{"formula": "monoclinic hafnia", "sg": "P2₁/c", "case": "sulfur dopant on an oxygen site neighboring an indium dopant on a hafnium site, charge 0, spin 1/2, on the O site with 3 Hf at a mean 2.08 Å, about C1 symmetry, nucleus: Hf with 6 O at 2.04 to 2.22 Å and 1 S at 2.84 Å, 2.84 Å from the atom with the most spin", "xc": "DD-PBE0 on HSE06 geometries", "remark": "this charge is never the stable one; the isotropic part lacks core polarization", "Hf-177 isotropic HFCC [MHz]": 9.49, "¹⁷⁷Hf dipolar HFC A_dip (A∥ = A_iso + 2A_dip) [MHz]": 3.70}
{"formula": "zircon-type hafnium silicate", "case": "yttrium dopant on a hafnium site neighboring a boron dopant on a silicon site, charge -1, spin 1/2, about Cs symmetry, nucleus: Hf with 8 O at 2.06 to 2.45 Å, 2.2 Å from the atom with the most spin", "xc": "PBEsol on HSE06 geometries", "remark": "the isotropic part lacks core polarization", "Hf-177 isotropic HFCC [MHz]": -21.6, "¹⁷⁷Hf dipolar HFC A_dip (A∥ = A_iso + 2A_dip) [MHz]": 3.09}